Calculated properties

We ran PBEsol on Sr₂ZrNbO₆ (No. 87) (remark: without LO-TO splitting) and found that its highest-frequency Γ mode without LO–TO splitting is 768 cm⁻¹.